Computed values

| compound | space group | functional | B0 [GPa] |
|---|---|---|---|
| Mg3 Zn4 Zr1 | P4/mmm | r2SCAN | 72 |
| LiBiS2 | R-3m | r²SCAN+rVV10 | 49 |